Within GGA-PBEsol, ordered Hf₀.₅Zr₀.₂₅Ti₀.₂₅O₂ in C222 (+1.2% biaxial strain in the (001) plane) is found to have a calculated electronic band gap of 3.03 eV.

Within GGA-PBE, In₂Cs₂Br₃F₃ in R3m is found to have a calculated electronic band gap of 2.42 eV.

W3Nb2 in I4/mmm was studied in GGA-PBEsol, where its calculated electronic band gap equals 0.00 eV.

Within r²SCAN, GaAl3S6 in Cm is found to have a calculated electronic band gap of 2.12 eV.